amorphous Al2O3 with 7.2 OH groups/nm², surface O atom (bonded to 3 Al; 3.0 Å below the adsorbate-free surface's top heavy atom) beside reacted SiMeCl3 (split into CH3Cl2Si (on O) and Cl (with no bond to the surface)), adsorption density 0.90 nm⁻² by r²SCAN+rVV10 (remark: one small patch, and a learned potential made the glass; the surface is metastable, as it has a lower form; other products may be lower) -> O-Al bond length (min) 1.74 Å, largest bonded O–Al distance 1.86 Å